Q: What does MS2 give for SrBi2O6 [P-31m]?
A: The formation enthalpy is -1.4 eV atom⁻¹.

Q: What does HSE06+D3 give for CsCl-type CsI [Pm-3m]?
A: The formation enthalpy is -1.8 eV atom⁻¹.
As measured, it has a formation enthalpy of -1.8 eV/atom (298 K).

Task: estimate the r2SCAN+U+rVV10 result for MoI2 [Cmce].
Answer: magnetic moment per atom 0.0 Bohr magnetons per atom